Relaxed structures from a DFT study of the reaction (O)2AlEt* + H2O → (O)2Al(OH)* + C2H6 (co-reactant's ligand exchange; following O-H* + AlEt3 → O-AlEt2* + C2H6 and then O-H* + O-AlEt2* → (O)2AlEt* + C2H6; the grafted Al is bonded to two O and one OH of the surface) on hydroxylated α-Al2O3(0001), with 15.3 bridging OH per nm²

They can include metastable forms and reference structures, such as a clean host or a free molecule. Learned potentials proposed many of the starting structures, and made any amorphous part.

A slab (Al50C2H26O85), relaxed in r2SCAN+rVV10 with the first 35 atoms held:
163
Lattice="12.5758 0 0 -6.2879 10.891 0 0 0 22.5" pbc="T T F"
Al 0.001 0 6
Al 8.085 1.556 6
Al 3.594 3.112 6
Al -0.897 4.668 6
Al 7.187 6.224 6
Al 2.696 7.78 6
Al -1.796 9.335 6
O 11.002 0.59 6.137
O 1.299 1.069 6.137
O 3.871 1.453 6.137
O 6.511 2.146 6.137
O 9.383 2.625 6.137
O -0.621 3.009 6.137
O 2.019 3.702 6.137
O 4.892 4.181 6.137
O 7.464 4.565 6.137
O -2.472 5.258 6.137
O 0.401 5.737 6.137
O 2.972 6.121 6.137
O 5.612 6.814 6.137
O -4.091 7.293 6.137
O -1.519 7.677 6.137
O 1.121 8.369 6.137
O 3.994 8.848 6.137
O 6.565 9.233 6.137
O -3.37 9.925 6.137
O -0.498 10.404 6.137
O 2.074 10.788 6.137
Al 5.39 1.038 7.002
Al 0.899 2.594 7.002
Al 8.984 4.149 7.002
Al 4.492 5.705 7.002
Al 0.001 7.261 7.002
Al -4.49 8.817 7.002
Al 3.594 10.373 7.002
Al 2.694 0.521 7.282
Al 10.782 2.076 7.28
Al 6.288 3.633 7.282
Al 1.796 5.187 7.283
Al -2.695 6.74 7.28
Al 5.39 8.297 7.282
Al 0.9 9.854 7.278
O 4.279 0.065 8.286
O 6.788 0.557 8.283
O 9.601 0.934 8.274
O -0.214 1.62 8.278
O 2.299 2.114 8.278
O 5.105 2.488 8.281
O 7.866 3.178 8.28
O 10.379 3.672 8.276
O 0.614 4.043 8.276
O 3.377 4.734 8.279
O 5.89 5.227 8.278
O 8.697 5.601 8.278
O -1.118 6.292 8.282
O 1.397 6.785 8.278
O 4.207 7.156 8.279
O 6.971 7.844 8.283
O -3.092 8.335 8.28
O -0.288 8.714 8.277
O 2.48 9.4 8.28
O 4.995 9.894 8.279
O -4.773 10.267 8.279
Al 8.092 1.56 9.144
Al 3.588 3.115 9.15
Al -1.798 9.33 9.138
Al 0.007 0.003 9.152
Al -0.898 4.663 9.157
Al 7.186 6.22 9.156
Al 2.697 7.777 9.157
Al 5.386 1.043 9.611
Al 0.895 2.603 9.62
Al 8.979 4.154 9.613
Al 4.485 5.707 9.615
Al -0.007 7.249 9.605
Al -4.498 8.81 9.616
Al 3.607 10.367 9.603
O 8.376 0.132 10.445
O 0.202 5.619 10.448
O 11.186 0.476 10.463
O 1.112 0.967 10.467
O 3.867 1.672 10.467
O 6.694 2.028 10.472
O 9.192 2.522 10.464
O -0.635 3.227 10.456
O 2.206 3.597 10.47
O 4.708 4.074 10.465
O 7.459 4.787 10.465
O -2.295 5.145 10.468
O 2.965 6.34 10.466
O 5.795 6.701 10.468
O 8.304 7.184 10.474
O -1.514 7.911 10.483
O 1.285 8.272 10.455
O 3.799 8.738 10.466
O 6.563 9.456 10.467
O -3.188 9.823 10.459
O -0.674 10.296 10.489
Al 0.949 9.874 11.314
Al 2.686 0.527 11.398
Al 10.778 2.072 11.384
Al 6.29 3.632 11.391
Al 1.77 5.204 11.428
Al -2.682 6.722 11.421
Al 5.383 8.296 11.393
Al 12.548 0.02 11.723
Al 8.061 1.584 11.719
Al 3.577 3.133 11.71
Al -0.937 4.689 11.735
Al 7.162 6.248 11.728
Al 2.664 7.753 11.742
Al -1.847 9.358 11.689
O 6.957 0.402 12.612
H 4.799 0.629 12.643
O 9.594 1.09 12.563
O -0.432 1.54 12.623
O 2.446 2.014 12.602
H 0.311 2.167 12.643
O 5.115 2.642 12.564
O 7.655 3.092 12.632
O 10.515 3.542 12.61
O 0.602 4.219 12.563
O 3.193 4.655 12.626
O 6.035 5.11 12.609
H 3.919 5.303 12.644
O 8.695 5.765 12.575
O -1.308 6.221 12.609
O 1.525 6.673 12.585
O 4.221 7.313 12.561
O 6.758 7.771 12.628
O -2.966 8.24 12.589
H 7.509 8.387 12.641
O 2.257 9.308 12.598
O 5.127 9.781 12.604
H 3.027 9.904 12.64
O -4.773 10.447 12.576
O -2.207 10.864 12.629
H 8.413 3.701 12.658
O -0.309 8.868 12.7
Al 0.015 7.11 13.307
H 7.452 0.123 13.389
H -1.667 3.276 13.445
H 6.414 4.836 13.447
H -0.245 9.487 13.438
H 5.496 9.499 13.444
H 9.777 1.349 13.466
H 2.755 1.793 13.483
H 5.278 2.888 13.474
H 0.839 4.272 13.505
H 8.898 5.943 13.493
H 4.357 7.509 13.487
H -2.724 8.038 13.494
H -4.626 10.719 13.482
H 2.532 4.55 14.203
O 1.942 4.347 14.97
C 0.017 7.292 15.271
H 1.806 5.192 15.409
H 2.194 7.362 15.507
H 1.456 8.936 15.46
H -0.844 7.884 15.615
H -0.144 6.306 15.727
C 1.306 7.917 15.831
H 1.328 7.963 16.924

A slab (Al50C2H26O85), relaxed in r2SCAN+rVV10 with the first 35 atoms held:
163
Lattice="12.5758 0 0 -6.2879 10.891 0 0 0 22.5" pbc="T T F"
Al 0.001 0 6
Al 8.085 1.556 6
Al 3.594 3.112 6
Al -0.897 4.668 6
Al 7.187 6.224 6
Al 2.696 7.78 6
Al -1.796 9.335 6
O 11.002 0.59 6.137
O 1.299 1.069 6.137
O 3.871 1.453 6.137
O 6.511 2.146 6.137
O 9.383 2.625 6.137
O -0.621 3.009 6.137
O 2.019 3.702 6.137
O 4.892 4.181 6.137
O 7.464 4.565 6.137
O -2.472 5.258 6.137
O 0.401 5.737 6.137
O 2.972 6.121 6.137
O 5.612 6.814 6.137
O -4.091 7.293 6.137
O -1.519 7.677 6.137
O 1.121 8.369 6.137
O 3.994 8.848 6.137
O 6.565 9.233 6.137
O -3.37 9.925 6.137
O -0.498 10.404 6.137
O 2.074 10.788 6.137
Al 5.39 1.038 7.002
Al 0.899 2.594 7.002
Al 8.984 4.149 7.002
Al 4.492 5.705 7.002
Al 0.001 7.261 7.002
Al -4.49 8.817 7.002
Al 3.594 10.373 7.002
Al 2.693 0.521 7.281
Al 10.782 2.076 7.281
Al 6.288 3.633 7.281
Al 1.796 5.186 7.283
Al -2.695 6.74 7.281
Al 5.39 8.297 7.282
Al 0.9 9.854 7.278
O 4.279 0.065 8.284
O 6.789 0.558 8.282
O 9.601 0.934 8.274
O -0.215 1.62 8.278
O 2.299 2.114 8.278
O 5.105 2.488 8.281
O 7.866 3.178 8.279
O 10.379 3.672 8.277
O 0.614 4.043 8.276
O 3.377 4.735 8.279
O 5.89 5.227 8.278
O 8.697 5.601 8.279
O -1.118 6.291 8.282
O 1.397 6.785 8.278
O 4.207 7.156 8.28
O 6.971 7.844 8.283
O -3.092 8.336 8.28
O -0.287 8.714 8.277
O 2.48 9.4 8.28
O 4.995 9.893 8.279
O -4.773 10.267 8.279
Al 8.092 1.56 9.144
Al 3.588 3.115 9.149
Al -1.797 9.33 9.136
Al 0.007 0.002 9.152
Al -0.897 4.662 9.158
Al 7.187 6.22 9.156
Al 2.697 7.776 9.158
Al 5.386 1.043 9.61
Al 0.895 2.603 9.619
Al 8.98 4.155 9.613
Al 4.486 5.707 9.614
Al -0.007 7.249 9.605
Al -4.498 8.81 9.615
Al 3.606 10.366 9.603
O 8.375 0.13 10.446
O 0.203 5.619 10.447
O 11.186 0.476 10.464
O 1.112 0.967 10.467
O 3.868 1.672 10.466
O 6.694 2.029 10.471
O 9.192 2.522 10.464
O -0.636 3.226 10.455
O 2.207 3.596 10.47
O 4.709 4.074 10.465
O 7.46 4.787 10.465
O -2.294 5.145 10.471
O 2.965 6.339 10.466
O 5.797 6.702 10.468
O 8.305 7.184 10.475
O -1.516 7.91 10.481
O 1.286 8.272 10.455
O 3.799 8.738 10.467
O 6.564 9.456 10.467
O -3.189 9.823 10.459
O -0.675 10.296 10.484
Al 0.946 9.873 11.316
Al 2.687 0.527 11.396
Al 10.778 2.072 11.384
Al 6.291 3.633 11.39
Al 1.77 5.203 11.428
Al -2.679 6.723 11.422
Al 5.383 8.296 11.394
Al 12.548 0.019 11.724
Al 8.061 1.583 11.718
Al 3.578 3.133 11.71
Al -0.936 4.69 11.737
Al 7.164 6.248 11.729
Al 2.665 7.753 11.743
Al -1.848 9.359 11.686
O 6.951 0.405 12.606
H 4.804 0.624 12.644
O 9.594 1.089 12.564
O -0.431 1.54 12.624
O 2.449 2.012 12.604
H 0.311 2.167 12.643
O 5.116 2.644 12.563
O 7.657 3.091 12.632
O 10.516 3.542 12.611
O 0.603 4.213 12.558
O 3.191 4.653 12.628
O 6.038 5.109 12.61
H 3.917 5.303 12.647
O 8.697 5.766 12.577
O -1.3 6.223 12.616
O 1.525 6.672 12.587
O 4.221 7.312 12.561
O 6.759 7.77 12.629
O -2.964 8.24 12.59
H 7.51 8.388 12.641
O 2.254 9.307 12.603
O 5.129 9.78 12.605
H 3.021 9.906 12.645
O -4.772 10.447 12.576
O -2.206 10.863 12.629
H 8.416 3.699 12.658
O -0.307 8.871 12.682
Al 0.02 7.125 13.308
H 7.424 0.13 13.397
H -1.661 3.269 13.442
H 6.421 4.83 13.444
H -0.252 9.48 13.431
H 5.499 9.494 13.444
H 9.772 1.352 13.466
H 2.773 1.78 13.476
H 5.279 2.891 13.473
H 0.84 4.266 13.501
H 8.896 5.947 13.494
H 4.36 7.504 13.487
H -2.722 8.038 13.495
H -4.627 10.726 13.48
H 2.51 4.568 14.206
O 1.905 4.395 14.967
H 1.717 5.267 15.328
C -0.002 7.403 15.275
H 0.633 9.496 15.344
H -1.124 9.297 15.374
H -0.778 6.787 15.748
H 0.943 7.046 15.708
C -0.179 8.863 15.726
H -0.172 8.985 16.813

A slab (Al50C2H26O85), relaxed in r2SCAN+rVV10 with the first 35 atoms held:
163
Lattice="12.5758 0 0 -6.2879 10.891 0 0 0 22.5" pbc="T T F"
Al 0.001 0 6
Al 8.085 1.556 6
Al 3.594 3.112 6
Al -0.897 4.668 6
Al 7.187 6.224 6
Al 2.696 7.78 6
Al -1.796 9.335 6
O 11.002 0.59 6.137
O 1.299 1.069 6.137
O 3.871 1.453 6.137
O 6.511 2.146 6.137
O 9.383 2.625 6.137
O -0.621 3.009 6.137
O 2.019 3.702 6.137
O 4.892 4.181 6.137
O 7.464 4.565 6.137
O -2.472 5.258 6.137
O 0.401 5.737 6.137
O 2.972 6.121 6.137
O 5.612 6.814 6.137
O -4.091 7.293 6.137
O -1.519 7.677 6.137
O 1.121 8.369 6.137
O 3.994 8.848 6.137
O 6.565 9.233 6.137
O -3.37 9.925 6.137
O -0.498 10.404 6.137
O 2.074 10.788 6.137
Al 5.39 1.038 7.002
Al 0.899 2.594 7.002
Al 8.984 4.149 7.002
Al 4.492 5.705 7.002
Al 0.001 7.261 7.002
Al -4.49 8.817 7.002
Al 3.594 10.373 7.002
Al 2.693 0.521 7.281
Al 10.782 2.076 7.281
Al 6.288 3.633 7.282
Al 1.797 5.186 7.283
Al -2.695 6.74 7.281
Al 5.39 8.297 7.282
Al 0.901 9.854 7.277
O 4.28 0.067 8.282
O 6.789 0.559 8.283
O 9.601 0.934 8.274
O -0.215 1.62 8.279
O 2.299 2.113 8.279
O 5.104 2.488 8.283
O 7.866 3.178 8.28
O 10.381 3.672 8.279
O 0.613 4.042 8.275
O 3.377 4.733 8.28
O 5.89 5.226 8.278
O 8.697 5.6 8.279
O -1.118 6.292 8.282
O 1.397 6.785 8.278
O 4.207 7.156 8.279
O 6.972 7.844 8.282
O -3.092 8.335 8.279
O -0.288 8.715 8.276
O 2.479 9.401 8.279
O 4.994 9.894 8.277
O -4.773 10.266 8.278
Al 8.094 1.561 9.144
Al -1.798 9.332 9.128
Al 0.005 0 9.153
Al 3.587 3.115 9.156
Al -0.897 4.664 9.158
Al 7.187 6.221 9.157
Al 2.698 7.777 9.157
Al 5.386 1.047 9.609
Al 0.894 2.601 9.617
Al 8.98 4.156 9.615
Al 4.485 5.705 9.616
Al -0.006 7.247 9.605
Al -4.498 8.81 9.617
Al 3.607 10.366 9.603
O 8.376 0.134 10.444
O 0.205 5.615 10.447
O 11.185 0.475 10.465
O 1.106 0.963 10.464
O 3.87 1.669 10.474
O 6.693 2.03 10.475
O 9.193 2.522 10.465
O -0.629 3.228 10.466
O 2.203 3.591 10.468
O 4.707 4.073 10.466
O 7.461 4.787 10.468
O -2.295 5.146 10.472
O 2.963 6.341 10.463
O 5.796 6.7 10.466
O 8.306 7.184 10.475
O -1.514 7.909 10.482
O 1.285 8.273 10.451
O 3.797 8.738 10.465
O 6.559 9.453 10.462
O -3.18 9.833 10.451
O -0.671 10.299 10.484
Al 0.953 9.874 11.31
Al 2.674 0.529 11.385
Al 10.779 2.069 11.385
Al 6.287 3.634 11.392
Al 1.782 5.203 11.426
Al -2.681 6.723 11.439
Al 5.378 8.293 11.392
Al 12.549 0.013 11.729
Al 8.061 1.587 11.719
Al 3.57 3.142 11.724
Al -0.936 4.69 11.734
Al 7.162 6.249 11.729
Al 2.659 7.748 11.745
Al -1.834 9.353 11.667
O 6.957 0.404 12.613
H 4.827 0.644 12.63
O 9.593 1.089 12.563
O -0.434 1.536 12.625
O 2.441 1.997 12.591
H 0.314 2.157 12.646
O 5.111 2.643 12.574
O 7.656 3.093 12.634
O 10.516 3.541 12.608
O 0.608 4.202 12.579
O 3.151 4.64 12.631
O 6.04 5.109 12.614
O 8.694 5.777 12.59
O -1.3 6.212 12.611
O 1.505 6.674 12.581
O 4.216 7.311 12.557
O 6.756 7.773 12.624
O -2.951 8.255 12.571
H 7.5 8.398 12.619
O 2.259 9.309 12.596
O 5.127 9.778 12.607
H 3.033 9.899 12.635
O -4.765 10.443 12.557
O -2.175 10.868 12.634
H 8.413 3.702 12.662
H 3.863 5.295 12.703
O -0.298 8.878 12.677
Al -0.001 7.135 13.304
H 7.449 0.123 13.391
H -1.668 3.266 13.44
H 6.438 4.835 13.443
H -0.212 9.484 13.424
H 5.49 9.489 13.448
H 9.777 1.344 13.467
H 2.702 1.758 13.481
H 5.267 2.941 13.47
H 0.887 4.418 13.469
H 8.889 5.991 13.501
H 4.357 7.482 13.488
H -2.893 8.204 13.528
H -4.608 10.535 13.501
H -2.695 10.391 14.179
O -3.219 10.001 14.922
C -0.036 7.379 15.263
H 1.499 8.941 15.349
H -0.147 9.564 15.431
H 0.562 6.582 15.725
H -1.052 7.235 15.654
C 0.502 8.735 15.748
H -2.803 10.29 15.737
H 0.565 8.813 16.839

A slab (Al50C2H26O85), relaxed in r2SCAN+rVV10 with the first 35 atoms held:
163
Lattice="12.5758 0 0 -6.2879 10.891 0 0 0 22.5" pbc="T T F"
Al 0.001 0 6
Al 8.085 1.556 6
Al 3.594 3.112 6
Al -0.897 4.668 6
Al 7.187 6.224 6
Al 2.696 7.78 6
Al -1.796 9.335 6
O 11.002 0.59 6.137
O 1.299 1.069 6.137
O 3.871 1.453 6.137
O 6.511 2.146 6.137
O 9.383 2.625 6.137
O -0.621 3.009 6.137
O 2.019 3.702 6.137
O 4.892 4.181 6.137
O 7.464 4.565 6.137
O -2.472 5.258 6.137
O 0.401 5.737 6.137
O 2.972 6.121 6.137
O 5.612 6.814 6.137
O -4.091 7.293 6.137
O -1.519 7.677 6.137
O 1.121 8.369 6.137
O 3.994 8.848 6.137
O 6.565 9.233 6.137
O -3.37 9.925 6.137
O -0.498 10.404 6.137
O 2.074 10.788 6.137
Al 5.39 1.038 7.002
Al 0.899 2.594 7.002
Al 8.984 4.149 7.002
Al 4.492 5.705 7.002
Al 0.001 7.261 7.002
Al -4.49 8.817 7.002
Al 3.594 10.373 7.002
Al 2.693 0.521 7.281
Al 10.782 2.076 7.281
Al 6.288 3.633 7.281
Al 1.796 5.187 7.283
Al -2.695 6.74 7.281
Al 5.391 8.297 7.282
Al 0.9 9.854 7.278
O 4.28 0.065 8.285
O 6.789 0.557 8.283
O 9.601 0.934 8.274
O -0.215 1.62 8.278
O 2.299 2.115 8.278
O 5.105 2.488 8.281
O 7.866 3.177 8.279
O 10.379 3.672 8.276
O 0.614 4.043 8.276
O 3.377 4.734 8.279
O 5.89 5.227 8.278
O 8.697 5.6 8.278
O -1.118 6.292 8.282
O 1.398 6.785 8.279
O 4.207 7.156 8.28
O 6.971 7.844 8.283
O -3.092 8.336 8.28
O -0.287 8.714 8.277
O 2.48 9.4 8.28
O 4.995 9.894 8.279
O -4.773 10.267 8.278
Al 8.093 1.56 9.143
Al 3.589 3.115 9.149
Al -1.798 9.33 9.137
Al 0.007 0.003 9.152
Al -0.898 4.663 9.158
Al 7.187 6.221 9.156
Al 2.697 7.777 9.158
Al 5.386 1.043 9.611
Al 0.895 2.603 9.619
Al 8.98 4.155 9.613
Al 4.485 5.707 9.614
Al -0.007 7.249 9.605
Al -4.498 8.81 9.615
Al 3.607 10.367 9.603
O 8.376 0.131 10.445
O 0.204 5.619 10.448
O 11.186 0.476 10.464
O 1.112 0.967 10.467
O 3.868 1.672 10.466
O 6.694 2.028 10.472
O 9.192 2.521 10.464
O -0.634 3.227 10.457
O 2.206 3.596 10.471
O 4.708 4.074 10.464
O 7.459 4.787 10.465
O -2.295 5.144 10.468
O 2.963 6.34 10.467
O 5.796 6.701 10.467
O 8.304 7.183 10.472
O -1.514 7.911 10.482
O 1.285 8.271 10.457
O 3.799 8.738 10.467
O 6.564 9.456 10.467
O -3.189 9.825 10.457
O -0.674 10.296 10.488
Al 0.948 9.874 11.315
Al 2.686 0.527 11.396
Al 10.779 2.072 11.384
Al 6.29 3.633 11.39
Al 1.77 5.204 11.428
Al -2.681 6.722 11.423
Al 5.383 8.296 11.393
Al 12.548 0.019 11.724
Al 8.061 1.585 11.718
Al 3.577 3.132 11.708
Al -0.936 4.688 11.735
Al 7.163 6.248 11.728
Al 2.664 7.754 11.745
Al -1.849 9.358 11.688
O 6.956 0.403 12.611
H 4.801 0.626 12.643
O 9.593 1.09 12.564
O -0.431 1.539 12.624
O 2.448 2.013 12.603
H 0.312 2.166 12.646
O 5.115 2.643 12.563
O 7.656 3.092 12.632
O 10.517 3.541 12.611
O 0.603 4.218 12.565
O 3.195 4.656 12.622
O 6.036 5.11 12.609
H 3.922 5.304 12.638
O 8.695 5.765 12.578
O -1.306 6.22 12.605
O 1.525 6.674 12.593
O 4.222 7.313 12.56
O 6.759 7.77 12.628
O -2.968 8.24 12.582
H 7.511 8.387 12.639
O 2.257 9.308 12.602
O 5.128 9.78 12.604
H 3.025 9.906 12.641
O -4.772 10.447 12.576
O -2.206 10.864 12.63
H 8.413 3.702 12.66
O -0.31 8.869 12.697
Al 0.012 7.113 13.307
H 7.45 0.124 13.389
H -1.66 3.27 13.442
H 6.418 4.834 13.445
H -0.247 9.487 13.435
H 5.496 9.496 13.444
H 9.771 1.358 13.465
H 2.771 1.783 13.478
H 5.276 2.893 13.473
H 0.84 4.286 13.506
H 8.894 5.96 13.493
H 4.365 7.501 13.486
H -2.752 8.064 13.5
H -4.626 10.721 13.481
H 2.542 4.571 14.194
O 1.959 4.406 14.975
C -0.124 7.317 15.266
H -1.669 8.887 15.292
H 1.829 5.275 15.366
H -2.302 7.244 15.418
C -1.473 7.896 15.72
H 0.69 7.944 15.655
H 0.004 6.343 15.757
H -1.557 8.011 16.806

A slab (Al50C2H24O84), relaxed in r2SCAN+rVV10 with the first 35 atoms held:
160
Lattice="12.5758 0 0 -6.2879 10.891 0 0 0 22.5" pbc="T T F"
Al 0.001 0 6
Al 8.085 1.556 6
Al 3.594 3.112 6
Al -0.897 4.668 6
Al 7.187 6.224 6
Al 2.696 7.78 6
Al -1.796 9.335 6
O 11.002 0.59 6.137
O 1.299 1.069 6.137
O 3.871 1.453 6.137
O 6.511 2.146 6.137
O 9.383 2.625 6.137
O -0.621 3.009 6.137
O 2.019 3.702 6.137
O 4.892 4.181 6.137
O 7.464 4.565 6.137
O -2.472 5.258 6.137
O 0.401 5.737 6.137
O 2.972 6.121 6.137
O 5.612 6.814 6.137
O -4.091 7.293 6.137
O -1.519 7.677 6.137
O 1.121 8.369 6.137
O 3.994 8.848 6.137
O 6.565 9.233 6.137
O -3.37 9.925 6.137
O -0.498 10.404 6.137
O 2.074 10.788 6.137
Al 5.39 1.038 7.002
Al 0.899 2.594 7.002
Al 8.984 4.149 7.002
Al 4.492 5.705 7.002
Al 0.001 7.261 7.002
Al -4.49 8.817 7.002
Al 3.594 10.373 7.002
Al 2.694 0.521 7.281
Al 10.782 2.076 7.28
Al 6.288 3.633 7.281
Al 1.797 5.186 7.283
Al -2.695 6.74 7.281
Al 5.39 8.297 7.282
Al 0.9 9.854 7.278
O 4.279 0.064 8.285
O 6.789 0.558 8.283
O 9.601 0.934 8.274
O -0.215 1.621 8.28
O 2.298 2.114 8.277
O 5.105 2.487 8.281
O 7.866 3.178 8.279
O 10.381 3.672 8.278
O 0.613 4.042 8.275
O 3.376 4.734 8.279
O 5.89 5.227 8.277
O 8.697 5.6 8.279
O -1.118 6.292 8.282
O 1.397 6.785 8.278
O 4.208 7.157 8.278
O 6.972 7.844 8.283
O -3.092 8.335 8.28
O -0.288 8.714 8.277
O 2.48 9.401 8.279
O 4.995 9.894 8.279
O -4.773 10.266 8.279
Al 8.092 1.56 9.143
Al -1.797 9.33 9.136
Al 0.007 0.002 9.152
Al 3.589 3.114 9.153
Al -0.897 4.663 9.158
Al 7.186 6.22 9.156
Al 2.698 7.777 9.157
Al 5.385 1.044 9.611
Al 0.895 2.601 9.617
Al 8.979 4.155 9.613
Al 4.485 5.706 9.615
Al -0.006 7.249 9.606
Al -4.5 8.809 9.615
Al 3.607 10.367 9.603
O 8.376 0.134 10.444
O 0.204 5.616 10.448
O 11.186 0.478 10.465
O 1.11 0.966 10.466
O 3.869 1.672 10.466
O 6.693 2.03 10.473
O 9.193 2.523 10.465
O -0.629 3.229 10.467
O 2.202 3.592 10.468
O 4.706 4.074 10.462
O 7.458 4.787 10.465
O -2.294 5.145 10.469
O 2.964 6.344 10.459
O 5.796 6.702 10.467
O 8.304 7.184 10.474
O -1.513 7.91 10.484
O 1.284 8.275 10.453
O 3.798 8.739 10.465
O 6.562 9.455 10.467
O -3.188 9.822 10.458
O -0.674 10.296 10.488
Al 0.949 9.877 11.311
Al 2.687 0.527 11.388
Al 10.779 2.072 11.386
Al 6.284 3.634 11.39
Al 1.784 5.204 11.424
Al -2.683 6.723 11.42
Al 5.379 8.294 11.395
Al 12.548 0.016 11.724
Al 8.06 1.587 11.718
Al 3.568 3.143 11.72
Al -0.936 4.694 11.735
Al 7.16 6.248 11.729
Al 2.661 7.753 11.742
Al -1.848 9.359 11.688
O 6.957 0.404 12.61
H 4.804 0.627 12.637
O 9.593 1.093 12.565
O -0.43 1.536 12.629
O 2.449 1.996 12.608
H 0.316 2.16 12.649
O 5.109 2.645 12.567
O 7.654 3.093 12.633
O 10.52 3.543 12.612
O 0.608 4.206 12.579
O 3.153 4.641 12.625
O 6.036 5.109 12.611
O 8.695 5.765 12.576
O -1.306 6.221 12.611
O 1.511 6.674 12.574
O 4.216 7.315 12.559
O 6.757 7.77 12.629
O -2.964 8.239 12.59
H 7.506 8.389 12.64
O 2.254 9.309 12.596
O 5.125 9.781 12.604
H 3.025 9.902 12.64
O -4.771 10.439 12.571
O -2.205 10.865 12.629
H 8.409 3.706 12.657
H 3.867 5.294 12.699
O -0.312 8.875 12.702
Al 0.011 7.124 13.305
H 7.453 0.123 13.386
H 2.83 1.734 13.449
H -1.655 3.267 13.44
H 6.425 4.832 13.444
H -0.249 9.495 13.438
H 5.487 9.493 13.445
H 9.767 1.359 13.467
H 5.268 2.919 13.471
H 0.894 4.41 13.47
H 8.895 5.951 13.492
H 4.349 7.49 13.489
H -2.72 8.037 13.494
H -4.623 10.715 13.475
C 0.015 7.283 15.268
H 1.418 8.964 15.427
H 2.175 7.393 15.528
H -0.872 7.827 15.626
H -0.086 6.284 15.713
C 1.282 7.952 15.823
H 1.288 8.029 16.915

A slab (Al50H20O85), relaxed in r2SCAN+rVV10 with the first 35 atoms held:
155
Lattice="12.5758 0 0 -6.2879 10.891 0 0 0 22.5" pbc="T T F"
Al 0.001 0 6
Al 8.085 1.556 6
Al 3.594 3.112 6
Al -0.897 4.668 6
Al 7.187 6.224 6
Al 2.696 7.78 6
Al -1.796 9.335 6
O 11.002 0.59 6.137
O 1.299 1.069 6.137
O 3.871 1.453 6.137
O 6.511 2.146 6.137
O 9.383 2.625 6.137
O -0.621 3.009 6.137
O 2.019 3.702 6.137
O 4.892 4.181 6.137
O 7.464 4.565 6.137
O -2.472 5.258 6.137
O 0.401 5.737 6.137
O 2.972 6.121 6.137
O 5.612 6.814 6.137
O -4.091 7.293 6.137
O -1.519 7.677 6.137
O 1.121 8.369 6.137
O 3.994 8.848 6.137
O 6.565 9.233 6.137
O -3.37 9.925 6.137
O -0.498 10.404 6.137
O 2.074 10.788 6.137
Al 5.39 1.038 7.002
Al 0.899 2.594 7.002
Al 8.984 4.149 7.002
Al 4.492 5.705 7.002
Al 0.001 7.261 7.002
Al -4.49 8.817 7.002
Al 3.594 10.373 7.002
Al 2.694 0.521 7.281
Al 10.782 2.076 7.28
Al 6.288 3.633 7.281
Al 1.797 5.186 7.283
Al -2.695 6.74 7.281
Al 5.39 8.297 7.282
Al 0.9 9.854 7.278
O 4.279 0.065 8.284
O 6.789 0.557 8.282
O 9.601 0.934 8.274
O -0.215 1.621 8.28
O 2.298 2.114 8.277
O 5.105 2.488 8.28
O 7.867 3.178 8.28
O 10.381 3.672 8.278
O 0.613 4.043 8.276
O 3.376 4.734 8.279
O 5.89 5.227 8.277
O 8.697 5.6 8.279
O -1.118 6.292 8.282
O 1.397 6.786 8.279
O 4.207 7.157 8.279
O 6.972 7.844 8.283
O -3.092 8.335 8.28
O -0.287 8.714 8.277
O 2.479 9.401 8.28
O 4.994 9.894 8.279
O -4.773 10.267 8.278
Al 8.092 1.56 9.144
Al -1.797 9.33 9.136
Al 0.006 0.002 9.152
Al 3.589 3.114 9.153
Al -0.897 4.664 9.157
Al 7.186 6.22 9.156
Al 2.698 7.777 9.157
Al 5.385 1.044 9.61
Al 0.895 2.601 9.617
Al 8.979 4.155 9.613
Al 4.485 5.706 9.616
Al -0.006 7.249 9.605
Al -4.499 8.809 9.614
Al 3.606 10.368 9.603
O 8.375 0.132 10.446
O 0.206 5.618 10.45
O 11.186 0.477 10.465
O 1.11 0.966 10.466
O 3.869 1.673 10.465
O 6.694 2.03 10.472
O 9.194 2.522 10.465
O -0.629 3.229 10.466
O 2.202 3.592 10.469
O 4.707 4.074 10.463
O 7.459 4.787 10.465
O -2.294 5.145 10.468
O 2.963 6.344 10.462
O 5.797 6.701 10.467
O 8.304 7.184 10.474
O -1.515 7.91 10.483
O 1.283 8.274 10.458
O 3.798 8.74 10.467
O 6.562 9.455 10.466
O -3.19 9.823 10.457
O -0.676 10.296 10.485
Al 0.945 9.878 11.317
Al 2.687 0.528 11.388
Al 10.779 2.071 11.387
Al 6.284 3.634 11.39
Al 1.786 5.202 11.426
Al -2.684 6.723 11.42
Al 5.382 8.294 11.393
Al 12.549 0.016 11.723
Al 8.06 1.586 11.718
Al 3.569 3.142 11.72
Al -0.937 4.691 11.732
Al 7.162 6.247 11.73
Al 2.664 7.755 11.743
Al -1.852 9.36 11.687
O 6.951 0.407 12.605
H 4.808 0.622 12.636
O 9.593 1.091 12.565
O -0.429 1.536 12.628
O 2.45 1.996 12.608
O 5.11 2.646 12.567
O 7.655 3.093 12.632
O 10.518 3.543 12.609
O 0.607 4.209 12.578
O 3.155 4.641 12.625
O 6.038 5.109 12.612
O 8.696 5.766 12.577
O -1.305 6.219 12.605
O 1.519 6.674 12.586
O 4.22 7.315 12.556
O 6.758 7.77 12.628
O -2.96 8.238 12.593
H 7.509 8.387 12.641
O 2.253 9.308 12.603
O 5.128 9.78 12.605
H 3.021 9.905 12.644
O -4.77 10.439 12.57
O -2.206 10.866 12.627
H 0.316 2.16 12.651
H 8.41 3.705 12.656
H 3.871 5.292 12.696
O -0.312 8.872 12.689
Al 0.007 7.129 13.269
H 7.426 0.126 13.393
H 2.833 1.73 13.447
H -1.667 3.277 13.444
H 6.431 4.829 13.442
H 5.497 9.489 13.442
H 9.769 1.356 13.467
H 5.269 2.919 13.47
H 0.88 4.41 13.474
H 8.9 5.955 13.492
H 4.364 7.483 13.486
H -2.719 8.043 13.501
H -0.266 9.444 13.466
H -4.62 10.713 13.474
O -0.134 7.318 14.978
H 0.632 7.35 15.547
